Simulation summary

Q: What does PBE+D3(BJ) give for 1T-TiSe2 (P-3m1) (+0.75% biaxial strain in the (0001) plane) (remark: without LO-TO splitting)?
A: The highest zone-center phonon is 308 cm⁻¹.

Q: What does LAK give for Hf₂V₃N₅ (R3̄m) (+1.6% isotropic strain within the (0001) plane)?
A: The density of states within about 0.2 eV of the Fermi level is 0.696 states/eV per atom.

Task: estimate the SevenNet-l3i5 (machine-learned potential) result for Sc₂GaAlO₆ (P6̄m2) (-2% isotropic strain within the (0001) plane).
Answer: energy relative to the unstrained cell 8.723 meV/atom and mean in-plane stress, positive in tension -6.671 GPa

Task: estimate the MACE-MPA-0+D3(BJ) (machine-learned potential) result for MgCdZn₃Se₅ (R3m).
Answer: shear modulus (Hill average) 19.01 GPa, Young's modulus (Hill average) 51.22 GPa, elastic constant C11 88.30 GPa, elastic constant C12 41.52 GPa, elastic constant C13 35.98 GPa and elastic constant C33 100.1 GPa